Calculated properties

Mg3AuGa3Ge2 in P-62m
functional: r²SCAN
Ge 4s electron count per atom (filled states): 1.5
band center ε_4s − E$_{F}$ of occupied Ge states: -8.99 eV
Ge 4p electron count per atom (filled states): 3.6
band center ε_4p − E$_{F}$ of occupied Ge states: -3.39 eV

CrLaOS$_{2}$ in Pnma, No. 62
functional: r²SCAN
O 2p electron count per atom (filled states): 4.7
centre of gravity of the occupied O 2p states with respect to the top of the valence band: -3.71 eV
S 3p electron count per atom (filled states): 4.7
centre of gravity of the occupied S 3p states with respect to the top of the valence band: -2.65 eV